Computed values

Within r2SCAN+rVV10, the reaction Ge-S + HCl → Ge-Cl + H-S of one molecule with one Ge-S bond in vitreous GeS2 (one scissile bond of 2.34 Å selected for a low-lying transition state, with 2 S around the target Ge and 2 Ge around the leaving S, whose other bond is at 83° to it) (remark: not checked against measurements; a learned potential made the glass) is found to have a pre-reactive complex energy relative to the separated reactants (free molecule and empty glass) of -0.08 eV.
Within DD-r2SCAN, La on Hf's site next to Y on Hf's site in HfSiO4 (space group I41/amd) (in its lowest form at each charge) (remark: not checked against measurements) is found to have a V_rel (q = -1, E_F = VBM) of 26.5 Å^3 and a relaxation volume of the defect with charge -1, electron chemical potential at the CBM of 22.6 Å^3.
An ordered monolayer of C6H6O (R-OH → RO* + H*, R = phenyl, H* on a surface anion) on adsorbate-free AlN(10-10) (2-molecule cell, 4.32 molecules/nm²) was studied in optB88-vdW on rev-vdW-DF2 geometries (remark: not checked against measurements), where its average reaction energy per adsorbate (uncoated surface and gas as reference, negative = favourable) equals -3.71 eV.
monolayer Al2SeTe2 in the α-In2Se3 structure with atomic sequence Te–Al–Se–Al–Te from bottom to top (concerted switching at fixed lattice vectors, initial configuration with the CN = 4 metal below and the CN = 6 metal above, s the path length through all atomic coordinates) was studied in r2SCAN+rVV10 (remark: not checked against measurements), where its height of the central anion above the average metal height at s = 0.31 Å equals 0.39 Å, its height of the central anion above the average metal height at s = 0.6 Å equals 0.36 Å, its height of the central anion above the average metal height at s = 0.88 Å equals 0.32 Å, its height of the central anion above the average metal height at s = 1.17 Å equals 0.26 Å, its height of the central anion above the average metal height at s = 1.46 Å equals 0.20 Å and its height of the central anion above the average metal height at s = 1.75 Å equals 0.13 Å.
The 108 O atoms in In-Ga-O in the amorphous phase (In:Ga at. ratio 1:5) (pristine structure from quench run 3) was studied in r²SCAN (remark: such values missed their lab check; a learned potential made the glass), where its overall mean magnitude of the ¹⁷O NMR quadrupolar coupling C_Q equals 5.19 MHz, its site-averaged magnitude of the ¹⁷O NMR quadrupolar coupling C_Q (3 sites with 2 metal atoms in the first coordination shell) equals 5.62 MHz, its site-averaged magnitude of the ¹⁷O NMR quadrupolar coupling C_Q (97 sites with 3 metal atoms in the first coordination shell) equals 5.35 MHz and its site-averaged magnitude of the ¹⁷O NMR quadrupolar coupling C_Q (8 sites with 4 metal atoms in the first coordination shell) equals 3.03 MHz.
Within r2SCAN+rVV10, a single W adatom on two layers of pseudomorphic Pd on Ru(0001) (remark: the added element's arrangement is assumed) is found to have a d_min(adatom–Pd) at the lowest-energy adsorption site of 2.29 Å, an adatom height at the lowest-energy site, relative to the outermost atom of the clean surface of 1.53 Å, a Bader charge q in the most favorable site of 0.92 e and a magnitude of the Hirshfeld atomic spin population N↑ − N↓ of the adatom at the minimum-energy site of 0.85 Bohr magnetons.
Within ωB97X-D3(BJ), the pre-reactive complex for the protonolysis reaction Al(C2H5)3 + CH3CH2OH → Al(CH3CH2O)(C2H5)2 + C2H6 in the gas phase (multiplicity: singlet) is found to have an Al–C distance (bond broken in the reaction) of 1.99 Å, a bond order (Mayer) of the Al–C bond broken on going from reactants to products of 0.98, a H–O distance (bond broken in the reaction) of 0.97 Å, a bond order (Mayer) of the H–O bond broken on going from reactants to products of 0.92, a separation of the aluminum and oxygen atoms between which the reaction forms a bond of 2.00 Å and a MBO of the Al–O bond that forms in the reaction of 0.44.
Within r2SCAN+rVV10, the band of the Si-O stretch of OH bonded to Si (mixed with the motion of the slab's own bonds; bend of OH bonded to Si; 2 modes per cell) at the reacting site before the step O-SiMe3* + MgCp2 → O-Mg(C5H5)* + Si(C5H5)Me3 (earlier: SiMe3(NMe2) binds at O-H and loses NMe2 as HNMe2) on (101)-oriented alpha-cristobalite SiO2 with 4.9 Q3 Si-OH surface sites per nm² (simulation cell of 1.6 nm²) (remark: such values missed their lab check in r2SCAN+rVV10) is found to have an intensity-weighted ⟨ν̃_harm⟩ of 971 1/cm and a harmonic wavenumber after deuteration (H → D) of 939 1/cm.
Within HSE06 ΔSCF on r2SCAN+rVV10 geometries, a Cl atom (bonded to Hf; one of 2 alike) of intact adsorbed HfCl4 on hydroxylated monoclinic HfO2(001), with 7.6 bridging OH per nm² (coverage 0.95 per nm²) (remark: its lab check passed, but had no case like this; partly dissociated, with a bond stretched by over 18%) is found to have a binding energy E_b of the chlorine 2p3/2 level with respect to the vacuum level of the surface without adsorbates (calibrated to one measured line) of 203.02 eV.
cubic InAs (space group F-43m) (uniaxial tension along [100] superimposed on a constant hydrostatic tensile stress of 2 GPa, other stress components relaxed, stress and strain relative to the hydrostatic state) was studied in r²SCAN, where its strain perpendicular to both the pulling direction and [010] at 15% axial extension equals -3.6 %, its strain perpendicular to both the pulling direction and [010] at 17.5% axial extension equals -4.0 %, its strain perpendicular to both the pulling direction and [010] at 20% axial extension equals -4.3 %, its strain perpendicular to both the pulling direction and [010] at 22.5% axial extension equals -4.7 %, its strain perpendicular to both the pulling direction and [010] at 25% axial extension equals -5.0 % and its strain perpendicular to both the pulling direction and [010] at 27.5% axial extension equals -5.3 %.
Within r2SCAN+rVV10//rev-vdW-DF2, the reaction Si2H6* → 2 SiH3* on Si-terminated tetragonal MoSi2(112) precovered with 2.4 (CH3)3CN per nm² (1.65 nm² cell) (remark: not checked against measurements) is found to have a surface reaction energy ΔE, each adsorbate in its own cell of -0.87 eV.
Within HSE06-D3(BJ)//r2SCAN+rVV10, the reaction O-H* + O-Al(NMe2)2* → (O)2Al(NMe2)* + HNMe2 (later ligand exchange; following O-H* + Al(NMe2)3 → O-Al(NMe2)2* + HNMe2; the grafted Al is bonded to one O and one OH of the surface) on α-Al2O3(0001) hydroxylated to 15.3 bridging OH/nm² (simulation cell of area 1.37 nm²) (remark: r2SCAN+rVV10 missed its lab check on barriers) is found to have an activation barrier from the start of the path of 0.30 eV and a backward activation energy from the adsorbed product complex of 0.61 eV.
A Ga atom (bonded to 5 O; 3.98 Å from the defect) at an O vacancy (charge +2; the missing O was bonded to 3 In; nearest metals In at 2.7 Å, In at 2.7 Å, Ga at 2.8 Å, In at 2.9 Å and In at 3.2 Å) in amorphous In-Ga oxide (In:Ga = 1:1) was studied in r²SCAN (remark: not checked against measurements; a learned potential made the glass; without the cell's charged background, about 0.2 eV higher per unit of positive charge; with the core hole its sign may differ), where its initial-state Ga 1s core-level shift (CLS) from the mean Ga binding energy in the defect-free film equals 0.25 eV and its Ga 1s binding energy shift without final-state effects, relative to the same atom in the absence of the defect equals 0.11 eV.
Within G0W0@ωB97X-D3(BJ)//ωB97X-D3(BJ), gaseous Ir(thd)(CO) (name: carbonyl(2,2,6,6-tetramethyl-3,5-heptanedionato)iridium) (remark: not checked against measurements) is found to have a binding energy of occupied level 19, counted from the highest, with levels of like energy grouped of 15.3 eV, a binding energy of occupied level 20, counted from the highest, with levels of like energy grouped of 15.4 eV, a binding energy of occupied level 21, counted from the highest, with levels of like energy grouped of 16.1 eV, a binding energy of occupied level 22, counted from the highest, with levels of like energy grouped of 16.9 eV, a binding energy of occupied level 23, counted from the highest, with levels of like energy grouped of 17.0 eV and a binding energy of occupied level 24, counted from the highest, with levels of like energy grouped of 17.6 eV.
Within ωB97M-V//ωB97X-D3(BJ), the product complex of the gas-phase ligand exchange WO2Cl2 + Al(N(CH3)2)3 → WO2(N(CH3)2)Cl + Al(N(CH3)2)2Cl (singlet) (remark: not checked against measurements) is found to have a H_rel (298 K, separated reactants as zero) of -250.7 kJ mol⁻¹.
Within LAK with a full core hole on r2SCAN geometries, an O atom (of a hydroxyl; neighbours In at 2.09 Å (which has 5 O), In at 2.14 Å (6 O), In at 2.55 Å (6 O); H at 0.992 Å; 0.99 Å from the defect) at interstitial H (charge +1; as a hydroxyl; nearest metals In at 2.5 Å, In at 2.5 Å, In at 2.8 Å, In at 3.0 Å and In at 3.1 Å) in amorphous In-Ga oxide (In:Ga = 2:1) (1 eV broadening, energy scale calibrated to ZnO's measured peak) (remark: such values missed their lab check; a learned potential made the glass) is found to have a leading-edge position of the O K-edge XAS at σ_abs = 0.25 Mb of 533.48 eV, a center of gravity of the O K-edge absorption from 528 to 548 eV of 539.33 eV, an O K-edge XANES peak energy (peak 1 of 3) of 535.0 eV, an energy position of oxygen K-edge XANES peak 2 of 3 of 537.5 eV and an energy of the 3rd of 3 absorption maxima at the oxygen K edge of 540.0 eV.
Within harmonic transition-state theory on r2SCAN+rVV10//rev-vdW-DF2, HCHO* → HCO* + H* on Mo(110) precovered with 6.2 Br/nm² (A = 1.12 nm²) (remark: the same calculation in rev-vdW-DF2 missed its lab check on clean surfaces' barriers) is found to have a log10 of the forward rate coefficient in s⁻¹ at 200 °C of 10.9, a log10 of the forward rate coefficient in s⁻¹ at 300 °C of 11.3, a log10 of the forward rate coefficient in s⁻¹ at 400 °C of 11.6 and a log10 k_b (s⁻¹ per site, unit coverages) at 300 °C of 2.9.
Within rev-vdW-DF2, AlH(CH3)2* dissociation to Al(CH3)2* and H* on the Al/Rh-terminated RhAl(110) surface at a preadsorbed Al coverage of 15.8 nm⁻² (A = 1.01 nm²) (remark: this method missed its lab check on clean surfaces' barriers; the surface itself rearranges) is found to have an intrinsic activation energy of the surface step, from the adsorbed reactant of 0.32 eV, a reverse E_a relative to isolated adsorbed products of 0.08 eV and an E_TS − E(gas-phase reactant) of -1.18 eV.
Within r2SCAN+rVV10, the reaction AsH3(g) → AsH2* + H* (dissociative adsorption; AsH2 goes to the Ga atom and H to the As atom) at two bonded surface atoms (bare Ga and bare As) on bare (110) face of GaAs with +1.5% strain parallel to the surface (surface supercell of 1.39 nm²) is found to have a zero-point energy correction to the activation energy from the adsorbed state of -0.10 eV, a zero-point vibrational contribution to the energy of the activated complex, relative to the separated reactants of -0.04 eV, a zero-point energy correction to the adsorption energy before reaction of 0.06 eV and a change in the product's energy relative to the separated reactants on including ZPE of 0.03 eV.
Within PBEsol ΔSCF on r2SCAN geometries, the point defect La_Zr in zircon (ZrSiO4) (charge -1, atom: Si with 4 O at 1.61 to 1.63 Å, 3.1 Å from the defect) (remark: such values missed their lab check; the frozen core may make Si's shifts 10 to 20% too large) is found to have a ΔE_B(Si 2p) relative to the perfect crystal of -0.43 eV.
the aqueous-phase HCl attack that cleaves the Zr–O bond of the Zr-silicate model cluster ZrF3-OSi(OH)3 (3 additional explicit water molecules, 1 M preassociated etchant, incoming ligand binds to the metal first) was studied in B3LYP-D4/C-PCM (remark: this method missed its lab check; the metal has fewer neighbors than in many solids, so may react far more easily than its film; the metal may hold too few waters; ωB97M-V's barriers on metals are below measured ones; forms with a further bridge, which can be much lower, were left out), where its increase in Gibbs energy at 25 °C across the pair of points setting the barrier in ωB97M-V equals 49.5 kJ mol⁻¹.
an Sb atom inserted into amorphous AlN (E_F = E_g/2 above the VBM) was studied in r2SCAN+rVV10 on r2SCAN geometries (remark: not checked against measurements; a learned potential made the glass), where its ground-state charge state equals 1 e.
Within r²SCAN, the In_Sn–Ga_Sn pair in rutile SnO2 (space group P4_2/mnm) (most favourable atomic arrangement for each defect charge) (remark: the pair may not be bound; not checked against measurements) is found to have a V_rel (q = -2, E_F = VBM) of 1.0 Å^3, a relaxation volume of the defect with charge -2, electron chemical potential at the CBM of -16.1 Å^3, a formation energy shift per percent of tensile biaxial (001) strain, q = -2, at E_F = E_V of -34 meV/% and a ∂E_form/∂ε for [100] uniaxial loading with free lateral relaxation, tensile strain positive, charge -2, Fermi energy at the VBM of -7 meV/%.
Os on Ga's site in zinc-blende GaP (space group F-43m) (net spin 0 μB at charge +1 and 1 μB at charge 0) was studied in DD-r2SCAN (remark: such values missed their lab check), where its Franck–Condon shift d_FC in charge state +1, from the geometry of charge state 0 equals 0.19 eV, its HR factor, q = +1, starting at the q = 0 geometry equals 9.5, its effective harmonic phonon energy of the q = +1 potential energy curve in the +1/0 configuration coordinate diagram equals 18 meV, its Franck–Condon shift d_FC in charge state 0, from the geometry of charge state +1 equals 0.19 eV, its HR factor, q = 0, starting at the q = +1 geometry equals 9.5 and its effective harmonic phonon energy of the q = 0 potential energy curve in the +1/0 configuration coordinate diagram equals 19 meV.
Within r²SCAN, Cl bound to the Hf vacancy in hexagonal HfB2 (space group P6/mmm) (4 B and 2 Hf around the chlorine atom) is found to have a minimum Cl-B distance of 1.96 Å, a minimum Cl-Hf distance of 2.46 Å and a Cl offset from the closest perfect-lattice Hf position (a vacancy) of 0.84 Å.
Within r2SCAN+rVV10//rev-vdW-DF2, the decomposition of NH3* to NH2* + H* over Al/Co-terminated CoAl(110) in the presence of preadsorbed atomic iodine (3.3 atoms/nm²) (A = 0.91 nm²) (remark: not checked against measurements; the slab's lower magnetic state isn't used) is found to have a surface reaction energy ΔE, each adsorbate in its own cell of -0.66 eV.
Within PBE0-D3(BJ)/SMD//B3LYP-D4, Ge(OH)3–OGe(OH)3 + H3O⁺(aq) (Ge–O acid hydrolysis, GeO2 cluster model) (2 extra explicit H2O, [etchant] = 1 M, associative pathway) (remark: this method missed its lab check; the change with temperature is unreliable; probably too high, as the hydronium must stay beside the bond) is found to have a log10(k_Eyring/s⁻¹) per bond at 80 °C with 1 mol/L etchant of 4.7 and a log10(k_Eyring/s⁻¹) per bond at 160 °C with 1 mol/L etchant of 4.5.
a shorted capacitor of polar (Pca21) Hf0.5Zr0.5O2 (001) between N-ended TiN(111) electrodes (8 cation planes thick, ordered alloy, rock-salt TiN strained to fit the film, abrupt single-domain model, polarization counted from cubic fluorite, with 1/2 H added for each outermost cation at its top interface, polarized away from the top interface) was studied in r2SCAN+rVV10 (remark: not checked against measurements; an electrode reconstructed; an electrode reconstructed in the reference capacitor), where its electron barrier shift ΔΦ_e at the upper interface (nonstoichiometric minus stoichiometric) equals -0.72 eV.
Within r2SCAN ΔSCF on r2SCAN+rVV10 geometries, an F atom (bonded to 2 Cu of the surface; one of 2 alike) of reacted XeF2 (split into Xe (on Cu) and 2 × F (on Cu)) on clean Cu(100) surface (coverage = 0.99/nm2) (remark: its lab check passed, but had no case like this; other products may be lower) is found to have a BE(F 1s) relative to the Fermi edge with single-line experimental calibration of 682.85 eV.
Within HSE, the Ga_Al defect near the Al2O3-on-Al0.25Ga0.75N(0001) interface (interface 2, Al0.25Ga0.75N (000-1) (N face)/amorphous Al2O3, d = 4.8 Å into the Al2O3, site bonded to 5 O atoms) (remark: one site in one model) is found to have a net spin magnetic moment in charge state 0 of 0.00 Bohr magnetons, a nearest-neighbor distance of the Ga atom, to O, charge state 0 of 1.801 Å and an IAO atomic charge of Ga for the defect in charge state 0 of 1.15 e.
an La atom inserted into amorphous Pd80Si20 (starting positions at the largest voids, after relaxation, mean over sites) was studied in PBEsol on r2SCAN geometries (remark: the same calculation in r2SCAN missed its lab check; a learned potential made the glass; other atoms move most in some hops; single hops understate the barrier to diffusion), where its smallest single-jump activation barrier equals 1.06 eV.
Within r2SCAN+rVV10, the cross-layer C_SeV_Se complex in suspended monolayer 2H-MoSe2 is found to have a ground-state charge for electron chemical potential at midgap of 0.00 e.